DFT results

Calculations on Y2V2Si3O12 (I41/acd) with r2SCAN+U+rVV10 yield a bulk elastic modulus of 168 GPa.

Calculations on Cd₉In₁₄GeS₃₂ (C2/m) with r2SCAN yield a bulk elastic modulus of 73 GPa.

With r2SCAN+rVV10, we obtain for Li₃Cd₂₀SbSe₂₄ (R3) a bulk elastic modulus of 44 GPa.

Calculations on indium disilicate (In₂Si₂O₇) (P2₁/c) with r2SCAN yield a bulk elastic modulus of 157 GPa.

Calculations on Sc3Zr6C8 (P1) with r2SCAN yield a bulk elastic modulus of 174 GPa.

Calculations on Th₂HSe (P4/nmm) with r2SCAN yield a bulk elastic modulus of 83 GPa.

Calculations on Pd₅HgP (P4/mmm) with r2SCAN yield a bulk elastic modulus of 164 GPa.

With r2SCAN, we obtain for MgTi₄C₂N₃ (Immm) a bulk elastic modulus of 256 GPa.

Calculations on Ca₂Au₃Sb (Pmm2) with r2SCAN yield a bulk elastic modulus of 63 GPa.

With r2SCAN, we obtain for TiCu5In2 (P4/mmm) a bulk elastic modulus of 125 GPa.

With r2SCAN, we obtain for Cu₃B₅O₉ (P2₁2₁2₁) a bulk elastic modulus of 64 GPa.

Calculations on Fe₂Co₃Al (P-3m1) with r2SCAN yield a bulk elastic modulus of 203 GPa.

Calculations on ZnCl2 (P-3m1) with r2SCAN+rVV10 yield a bulk elastic modulus of 28 GPa. Experiment gives ZnCl2 (distorted CdI2 type) a bulk modulus of 45 GPa (high-pressure phase).

With r2SCAN, we obtain for Heusler YAg₂In a bulk elastic modulus of 85 GPa.

With r2SCAN, we obtain for Cs₂PbZnO₄ (Pc) a bulk elastic modulus of 49 GPa.

Calculations on Ge4V4Re2O25 (P-1) with r2SCAN+rVV10 yield a bulk elastic modulus of 27 GPa.

With r2SCAN+rVV10, we obtain for K₂PbSnBr₂Cl₄ (P2₁/c) a bulk elastic modulus of 19 GPa.

Calculations on HgSn3Se7 (R-3) with r2SCAN+rVV10 yield a bulk elastic modulus of 37 GPa.

With r2SCAN+rVV10, we obtain for IrCuAl₂ (Fm-3m) a bulk elastic modulus of 193 GPa.

With r2SCAN, we obtain for Ba₄Hf₄O₁₁(O₂) (Immm) a bulk elastic modulus of 167 GPa.

With r2SCAN, we obtain for Cs8Zr4Ti6Si6O35Te (P1) a bulk elastic modulus of 53 GPa.

With r2SCAN+rVV10, we obtain for zinc iodide (ZnI₂) (P-3m1) a bulk elastic modulus of 22 GPa.

Calculations on PbCu₂O₄ (I4₁/a) with r2SCAN+U+rVV10 yield a bulk elastic modulus of 163 GPa.

Calculations on BaScGe (P4/nmm) with r2SCAN yield a bulk elastic modulus of 38 GPa.